Simulation summary

| compound | space group | system | theory | result |
|---|---|---|---|---|
| Mo₃S₅Se | Cm | - | HSE06 hybrid DFT | density of states within about 0.2 eV of the Fermi level 0.283 states/eV per atom |
| WN | P63/mmc | - | TPSS | density of states within about 0.2 eV of the Fermi level 0.407 states/eV per atom; mean Fermi velocity 7.913 10⁵ m/s; energy relative to the Cm structure 110.9 meV/atom |
| CrB-type SiY | Cmcm | +1.6% uniaxial strain along [100], other dimensions held | AM05 | density of states within about 0.2 eV of the Fermi level 0.536 states/eV per atom; mean Fermi velocity 4.334 10⁵ m/s |
| TaIr₂B₄ (tantalum iridium boride) | Immm | - | r2SCAN meta-GGA | density of states within about 0.2 eV of the Fermi level 0.174 states/eV per atom |
| Z-phase TaCrN | P4/nmm | -0.5% biaxial strain in the (100) plane | HISS | density of states within about 0.2 eV of the Fermi level 0.261 states/eV per atom; energy relative to the unstrained cell 1.118 meV/atom; mean in-plane stress, positive in tension -3.412 GPa |
| VTe₂ (vanadium telluride) | P6₃mc | - | HSE06+D3(BJ) | density of states within about 0.2 eV of the Fermi level 0.386 states/eV per atom; spin polarisation near the Fermi level 42.76 %; largest spin moment on one atom 1.866 μB |
| PdInAgCu intermetallic | P4mm | on the lattice of PdAuAgCu | r2SCAN meta-GGA | density of states within about 0.2 eV of the Fermi level 0.330 states/eV per atom; Drude plasma energy (mean over directions) 7.282 eV; Drude plasma energy (in the basal plane) 7.456 eV; Drude plasma energy (along c) 6.919 eV; resistivity times mean free path, ρλ (mean over directions) 9.346 10⁻¹⁶ Ω m²; resistivity times mean free path, ρλ (in the basal plane) 8.731 10⁻¹⁶ Ω m² |
| CoFe₈ intermetallic | I4/mmm | - | HSE06 hybrid DFT | density of states within about 0.2 eV of the Fermi level 0.877 states/eV per atom |